## Pb3S4Sn (space group Cmmm, no. 65)
optB88-vdW results
calculated widest gap near the Fermi level: 0.254 eV
calculated gap between filled and empty levels: 0.254 eV

## Al3Cu(111) surface (space group Pm-3m, no. 221), 9.0 Å thick layer
SevenNet-0 (machine-learned potential) results
surface energy: 0.46 J/m²